AM05 gives a neutral Si vacancy (site 2 of 3) in TaSiC2 [P3m1] (36-atom cell, from the pure elements) (remark: doubtful: it includes the strain energy of another functional's geometry) a ΔEf of 6.23 eV.

DFT-PBEsol predicts that neutral interstitial H (H_i) in WC-type tantalum mononitride (36-atom host supercell, Ta-rich regime) has a ΔEf of 1.01 eV.

DFT-PBE gives a neutral vacant P site (Va_P) in InB2P2As [I-4m2] (30-atom supercell, referenced to the pure elements) (remark: doubtful: it includes the strain energy of another functional's geometry) a ΔEf of 0.87 eV.

DFT-r2SCAN predicts that a neutral Mg-on-Mn antisite defect (Mg_Mn) in MgMnO3 [R-3] (40-atom supercell, referenced to the pure elements) has a ΔEf of 2.63 eV.